Simulation summary

According to TPSS, orthorhombic AgAl₃Y₄ [Pmmm] has a DOS within ~0.2 eV of EF of 0.643 states/eV per atom.

At the r2SCAN meta-GGA level, HfZrSi [P4/nmm] shows a DOS within ~0.2 eV of EF of 0.586 states/eV per atom.

At the DFT-LDA level, tetragonal N₃Ti₂Zr [I4/mmm] shows a DOS within ~0.2 eV of EF of 0.365 states/eV per atom.

At the r2SCAN+rVV10 level, rhombohedral In₂S₂Te [R3m] shows a DOS within ~0.2 eV of EF of 0.229 states/eV per atom.

According to r2SCAN meta-GGA, Pt2Si [I4/mmm] (+1% uniaxial strain along [001]) has a DOS within ~0.2 eV of EF of 0.231 states/eV per atom, an average electron speed at the Fermi level of 11.45 10⁵ m/s, a ħω_p (directional average) of 7.448 eV, a Drude plasma frequency for light polarized in the basal plane of 6.239 eV, a c-axis unscreened plasma energy of 9.410 eV and a ρ × λ (directional average) of 10.89 10⁻¹⁶ Ω m².

At the DFT (PBEsol) level, cubic V₃W₅ [Im3̄m] shows a DOS within ~0.2 eV of EF of 0.538 states/eV per atom.

According to DFT (PBEsol), beta-tungsten diphosphide (+1% isotropic strain within the (100) plane) has a DOS within ~0.2 eV of EF of 0.180 states/eV per atom, a strain-induced change in total energy of 3.932 meV/atom and a half-trace of the in-plane stress tensor (compression negative) of 4.279 GPa.

At the TASK level, orthorhombic HgI (mercurous iodide) [Cmme] shows a DOS within ~0.2 eV of EF of 0.775 states/eV per atom and an average electron speed at the Fermi level of 3.258 10⁵ m/s.

According to DFT-LDA, Nb2Ru [P-3m1] has a DOS within ~0.2 eV of EF of 0.498 states/eV per atom.

According to OFR2, orthorhombic AuSr₂ [Pnnm] ((010) plane strained biaxially by +2.4%, remaining dimensions unchanged) has a DOS within ~0.2 eV of EF of 0.621 states/eV per atom, a strain-induced change in total energy of 5.314 meV/atom and a half-trace of the in-plane stress tensor (compression negative) of 1.058 GPa.

At the vdW-DF3-opt2 level, CuSnGe2O6 [R3] shows a DOS within ~0.2 eV of EF of 0.405 states/eV per atom.

At the DFT (PBEsol) level, orthorhombic Ag₅Zn [Pmmm] shows a DOS within ~0.2 eV of EF of 0.241 states/eV per atom, a Voigt–Reuss–Hill shear modulus of 24.66 GPa, an E_VRH of 69.12 GPa, a VRH Poisson's ratio of 0.402, a longitudinal wave speed cL in a polycrystal of 3.813 km s⁻¹ and a shear sound speed (polycrystalline) of 1.546 km s⁻¹.

At the optB86b-vdW level, tetragonal InPd₂Ti [P4/mmm] shows a DOS within ~0.2 eV of EF of 0.591 states/eV per atom and an average electron speed at the Fermi level of 3.359 10⁵ m/s.

According to vdW-DF-cx, WMoIrPt [Pmmm] has a DOS within ~0.2 eV of EF of 0.616 states/eV per atom and an average electron speed at the Fermi level of 4.809 10⁵ m/s.

According to SCAN, tetragonal NbRh [P4/mmm] (+2.4% shear, axes [100] and [001]) has a DOS within ~0.2 eV of EF of 0.772 states/eV per atom, an average electron speed at the Fermi level of 6.365 10⁵ m/s, a strain-induced change in total energy of 2.847 meV/atom and a shear stress σs of 2.443 GPa.

At the r2SCAN+rVV10 level, rhombohedral CNTiV [R3m] (at p = 7.5 GPa) shows a DOS within ~0.2 eV of EF of 0.396 states/eV per atom and an average electron speed at the Fermi level of 4.527 10⁵ m/s.

At the r2SCAN+rVV10 level, cubic Al₂Lu₆O [Fm3̄m] shows a DOS within ~0.2 eV of EF of 0.788 states/eV per atom.

According to DFT (PBEsol), Sc3Rh2Ag [P4/mmm] (remark: doubtful) has a DOS within ~0.2 eV of EF of 0.528 states/eV per atom.

According to HSE06 hybrid DFT, tetragonal MgNSr₂Zn [P4/mmm] has a DOS within ~0.2 eV of EF of 0.590 states/eV per atom, a Voigt–Reuss–Hill shear modulus of 25.64 GPa, an E_VRH of 64.31 GPa, a c11 of 77.15 GPa, a c12 of 19.34 GPa and a c13 of 26.97 GPa.

According to HISS, tetragonal Sr₂Y [I4/mmm] (using the Sr₂Ca cell parameters) (remark: doubtful) has a DOS within ~0.2 eV of EF of 1.500 states/eV per atom.

According to DFT (PBEsol), hexagonal SSc₂ [P6₃mc] has a DOS within ~0.2 eV of EF of 0.884 states/eV per atom, a ħω_p (directional average) of 2.118 eV, a Drude plasma frequency for light polarized in the basal plane of 2.078 eV, a c-axis unscreened plasma energy of 2.196 eV, a ρ × λ (directional average) of 23.63 10⁻¹⁶ Ω m² and an in-plane ρλ product of 25.00 10⁻¹⁶ Ω m².

According to MGGAC, Al4N2PSb [Pm] (+1.5% uniaxial strain along [001], other dimensions held) has a DOS within ~0.2 eV of EF of 0.107 states/eV per atom.

At the r2SCAN meta-GGA level, orthorhombic Ga₂La₂Sc [Immm] shows a DOS within ~0.2 eV of EF of 0.919 states/eV per atom, a ħω_p (directional average) of 3.109 eV and a ρ × λ (directional average) of 18.49 10⁻¹⁶ Ω m².

According to WC, tetragonal CuMg₂Pd [P4/mmm] (remark: doubtful) has a DOS within ~0.2 eV of EF of 0.307 states/eV per atom and an average electron speed at the Fermi level of 9.262 10⁵ m/s.

At the r2SCAN-L level, cubic NbPt₃ [Pm3̄m] shows a DOS within ~0.2 eV of EF of 1.389 states/eV per atom and an average electron speed at the Fermi level of 2.433 10⁵ m/s.

According to MS2, trigonal F₆HgLiRb [P312] has a DOS within ~0.2 eV of EF of 1.099 states/eV per atom.

At the DFT-LDA level, rhombohedral GeMg₂Se₆Sn [R3] shows a DOS within ~0.2 eV of EF of 0.128 states/eV per atom.

At the DFT-LDA level, rhombohedral Ge₂LaNi [R3̄m] shows a DOS within ~0.2 eV of EF of 0.361 states/eV per atom and an average electron speed at the Fermi level of 5.386 10⁵ m/s.

According to r2SCAN meta-GGA, orthorhombic ordered ScP₀.₂₅As₀.₇₅ [Cmmm] (ε_[010] = +1.5%, uniaxial) has a DOS within ~0.2 eV of EF of 0.105 states/eV per atom, a strain-induced change in total energy of 2.592 meV/atom and a uniaxial stress (tension positive) of 2.717 GPa.

At the r2SCAN-L level, tetragonal Pd₃Zn [I4/mmm] shows a DOS within ~0.2 eV of EF of 0.805 states/eV per atom and an average electron speed at the Fermi level of 2.718 10⁵ m/s.

At the DFT (PBEsol) level, orthorhombic Sb₃Sc₄Se [Cmmm] shows a DOS within ~0.2 eV of EF of 0.318 states/eV per atom, a Voigt–Reuss–Hill shear modulus of 43.10 GPa, an E_VRH of 108.5 GPa, a VRH Poisson's ratio of 0.259, a longitudinal wave speed cL in a polycrystal of 4.881 km s⁻¹ and a shear sound speed (polycrystalline) of 2.782 km s⁻¹.

According to revTPSS, tetragonal BaFGaGe [P4/nmm] has a DOS within ~0.2 eV of EF of 0.096 states/eV per atom.